Calculated properties

crystal; space group; system; method; remark; CBM effective mass [m0]
triclinic Ru2As2TeSe; #2; on the lattice of Fe2As2TeSe; MS-B86bl; -; 0.83
triclinic C10H15N3O8; #1; at 4 GPa; r2SCAN+D3(BJ); doubtful; 5.02